Calculations on a Pt-on-Ga substitution (PtGa) in gallium nitride (GaN) (charge -1, spin 1, about C3v symmetry, nucleus: Pt with 4 N at 2.09 to 2.18 Å, part of the defect and with the most spin) with DD-PBE0 on HSE06 geometries (remark: transition-metal guests' couplings missed their lab check; much of the isotropic part may be the PAW potential's error; the orbital term is left out, and may be large) yield an isotropic hfcc for ¹⁹⁵Pt of -550 MHz.

With rev-vdW-DF2, we obtain for Al(CH3)2 adsorbed on Al-terminated RuAl(100) precovered with 3.1 (Cp) per nm² (1.61 nm² cell) (remark: this method missed its lab check on clean surfaces; an adsorbed state may be short-lived; the clean surface's cell may differ in width; it binds differently on the clean surface) an adsorption energy difference from the bare surface (positive if weaker) of 0.19 eV.

Calculations on an M-phase (P21/c) ZrO2 (001) film with 6 layers of metal ions and vacuum on both sides (2×1 cell, bare, doped with 2 Sm for Zr and 1 O vacancy per 54 Å² cell, dopants in the outermost cation layer) with one-shot HSE06 on r²SCAN+rVV10 orbitals and geometries (remark: not checked against measurements; the k-mesh can miss a band edge; 4f levels left out) yield an ionization energy of the surface near the dopants of 7.28 eV, an ionization energy at the surface far from the dopants of 8.66 eV, an electron affinity E_ea of the film face nearer the dopant atoms of 2.48 eV, an E_vac − E_CBM at the far surface of 3.85 eV and a computed band gap (counting any surface states) of 4.81 eV.

With DD-PBE0 on r²SCAN geometries, we obtain for an extra Ir atom in OSG (SiCOH) with a methyl group on every Si (charge -1, Fermi level at mid-gap, mean over cells' lowest sites) (remark: not checked against measurements; the glass is a bond-switching model) a formation energy with μ_Ir set to the energy of an isolated Ir atom of -0.79 eV.

With HSE06//r²SCAN+rVV10, we obtain for the removal of one surface atom as PO(g) on O/InP(110) with 24.5 O atoms nm⁻² adsorbed on the originally clean surface (1.47 nm² cell) (remark: not checked against measurements; a rebuilt layer, which a real surface needn't reach; an upper bound) a ΔE_removal at the most favorable site found, with any ligands drawn from the surface of 8.41 eV.

With r2SCAN, we obtain for a C-on-As substitution complexed with a S-on-As substitution (CAs–SAs) in gallium arsenide (GaAs) (charge 0, Cs symmetry, local vibrational mode: the 2nd highest of 3) a ¹²C→¹³C isotope shift of the harmonic frequency for the defect's C atom of -20.9 cm-1.

With B3LYP-D4/C-PCM, we obtain for the first transition state in the aqueous oxidation of the Ge-Sn bond of GeH2(OH)-SnH3 (a cluster model of GeSn) by H2O2 (3 further explicit waters, etchant at 1 mol/L, multistep oxidation; at this point: Ge-O forms and 2 H transfers) a r(Ge–Sn_leaving) of 2.626 Å, an imaginary frequency magnitude of 294 cm-1, a germanium–oxygen separation along the forming bond of 2.154 Å and an attack angle relative to the bond to the leaving group of 91 deg.

Calculations on an O atom (bonded to 2 In and 1 Ga; 3.56 Å from the defect) at an O vacancy (charge 0; the missing O was bonded to 3 In and 1 Zn; nearest metals In at 1.8 Å, In at 2.1 Å, Zn at 2.4 Å, In at 2.4 Å and Ga at 2.9 Å) in amorphous In-Ga-Zn oxide (In:Ga:Zn = 3:1:1) with HSE06 on r²SCAN geometries (remark: such values missed their lab check; a learned potential made the glass) yield a ¹⁷O C_Q of 5.81 MHz.

With LC-ωPBE-D3(BJ)/SMD//B3LYP-D4, we obtain for Si-C bond scission in Si(OSiH3)2(OH)-CH3 (low-k SiCOH cluster model) by aqueous F⁻ in the presence of NH4⁺ (3 further explicit waters, etchant at 1 mol/L, its parts already together, an alternative to the lowest path found, associative path) (remark: this method missed its lab check) a Gibbs free energy of activation ΔG‡ at 25 °C for the greatest climb from the reactants or any previously reached minimum of 185.2 kJ/mol.

Calculations on a Ti-on-In substitution complexed with an O interstitial (Ti_In–O_i) in bixbyite indium oxide (charge +2, spin 1/2, on the In site with 6 O at a mean 2.19 Å, about C1 symmetry, nucleus: In with 6 O at 2.10 to 2.31 Å, 4.52 Å from the atom with the most spin) with HSE06 (remark: the isotropic part lacks core polarization) yield a ¹¹⁵In hyperfine A-tensor eigenvalue with the smallest absolute value of -11.2 MHz, a principal ¹¹⁵In hyperfine coupling constant of intermediate magnitude of -11.2 MHz and a ¹¹⁵In HFC tensor principal value of greatest magnitude of -11.6 MHz.

With r²SCAN ΔSCF on r²SCAN+rVV10 geometries, we obtain for a C atom (in C2H6In; bonded to 3 H and In; one of 2 alike) of the adsorbed product of the step InMe3 → InMe2* + Me* on half-monolayer (2×1) phase of O in triply coordinated sites on W(110) (coverage 0.88 per nm²) (remark: its lab check passed, but had no case like this; the product may have lower forms) a C 1s binding energy (referenced to the Fermi level, calibrated to one measured line) of 283.15 eV.

Calculations on H* + BF* → B* + HF* on Rh(100) with harmonic transition-state theory on r²SCAN+rVV10//rev-vdW-DF2 (remark: the same calculation in rev-vdW-DF2 missed its lab check on barriers) yield a common logarithm of the rate constant of the forward reaction in s⁻¹ per site, at 200 °C and unit coverages of -9.6, a common logarithm of the rate constant of the forward reaction in s⁻¹ per site, at 300 °C and unit coverages of -5.7, a common logarithm of the rate constant of the forward reaction in s⁻¹ per site, at 400 °C and unit coverages of -2.9 and a log10 of the site-normalized backward rate constant in s⁻¹ at unit coverages, 300 °C of 5.8.

With r²SCAN+rVV10, we obtain for an F atom (bonded to Si, and to Hf of the surface) of intact adsorbed SiMe3F on amorphous HfO2 with 6.7 OH per nm² (coverage 0.84 per nm²) (remark: one small patch, and a learned potential made the glass) a d_F-Si of 1.65 Å, a length of the F-Hf bond to the substrate of 2.36 Å and a height above the topmost non-hydrogen atom of the adsorbate-free surface of -1.3 Å.

With r²SCAN-D4//ωB97X-D3(BJ), we obtain for the gas-phase dissociation NiMe2(cod) → NiMe(cod) + CH3 (cod: 1,5-cyclooctadiene) (remark: not checked against measurements) a bond cleavage energy at 0 K of 2.01 eV.

With CCSD(T)//ωB97X-D3(BJ), we obtain for the gas-phase protolysis Nb(CH3)3Cl2 + HI → Nb(CH3)3ClI + HCl (remark: the same calculation in ωB97M-V missed its lab check on transition metals' reaction enthalpies) a ΔH_r(T = 298 K) of 11.3 kJ/mol.

With r2SCAN, we obtain for V_O near the HfO2/GaN(0001) interface (2.1 Å into the amorphous HfO2 from interface 2, the N face, (000-1), of GaN against HfO2, at a site bonded to 3 Hf, Fermi level at the VBM of GaN, against O2 molecules) (remark: one site in one model; not checked against measurements) a ΔE_f, charge state +1 of 4.39 eV and a ΔE_f, charge state 0 of 6.75 eV.